Computed values

At the DFT-PBEsol level, TiPdPt2Si3Ge in Pm shows an average distance from Pt to its 10 nearest neighbors of 2.695 Å and an average distance from Pd to its 10 nearest neighbors of 2.693 Å.